We ran MACE-MPA-0 (machine-learned potential) on Mg2TiSiO6 (R3, no. 146) and found that its B_0 is 184 GPa.
We ran DFT (PBEsol) on SbAsTa2O8 (P1, no. 1) and found that its B_0 is 80 GPa.
When Hf3SnSe8 (P-3m1, no. 164) is calculated with PBE+D3(BJ), the B_0 is 35 GPa.
When Ge2N2O (Cmc21) is calculated with r2SCAN meta-GGA, the B_0 is 85 GPa.
When ScInAl2O6 (P-3m1, no. 164) is calculated with SevenNet-l3i5 (machine-learned potential), the B_0 is 186 GPa.
When ordered Sn0.75Si0.125Ge0.125O2 (Immm, no. 71) is calculated with MACE-MPA-0 (machine-learned potential), the B_0 is 187 GPa.
We ran DFT (PBEsol) on ordered Ba0.75Sr0.25 (Fm-3m, no. 225) and found that its B_0 is 10 GPa.
We ran SevenNet-0 (machine-learned potential) on RbKSn2O3 (R-3m, no. 166) and found that its B_0 is 19 GPa.
We ran DFT (PBEsol) on YAl3N4 (Cmmm, no. 65) and found that its B_0 is 221 GPa.
When SnSi9Ge2 (Fmm2, no. 42) is calculated with GFN1-xTB (tight binding), the B_0 is 76 GPa.
We ran PET-MAD-S 1.6 (machine-learned potential) on AgPd3 (Pm-3m) and found that its B_0 is 148 GPa.
We ran PET-OMAD-S+D3(BJ) (machine-learned potential) on ordered ZnTe0.25Se0.75 (P-43m, no. 215) and found that its B_0 is 64 GPa.
When ordered Ba0.5Sr0.5F2 (R-3m, no. 166) is calculated with DFT (PBE), the B_0 is 59 GPa.
When Be3Zn3Se3TeS2 (P31m, no. 157) is calculated with DFT (PBEsol), the B_0 is 72 GPa.
When ordered Na0.75Li0.25Cl (Pm-3m, no. 221) is calculated with DFT (PBEsol), the B_0 is 28 GPa.
We ran PET-OMat-S (machine-learned potential) on HfTiB2 (Pmn21) and found that its B_0 is 188 GPa.